Simulation summary

* 4H-SiC [P63mc], C on Si's site next to Si on C's site, 4H polytype, charge 0, Cs symmetry: PBEsol at r2SCAN's lattice average distance between the defect C atom and 3 neighboring C atoms 1.639 Å, Si-C bond distance at the defect site 1.852 Å